Computed values

formula & space group & system & theory & computed bandgap energy [eV] & lab value \\
\hline
2H-SiC & - & +2.4% (10-10) biaxial strain & MS2 & 2.5 & unstrained SiC (2H, P63mc): band gap 3.3 eV \\
HfGeO4 & P-4m2 & - & WC & 0.9 & - \\
Pb2HfTiO6 & P4/mmm & - & mBJ & 2.3 & - \\
ZrS2 & P-3m1 & -1.5% (0001) biaxial strain & GW (G0W0@PBEsol) & 1.3 & unstrained ZrS2 (C6, P-3m1): band gap 1.68 eV (indirect) \\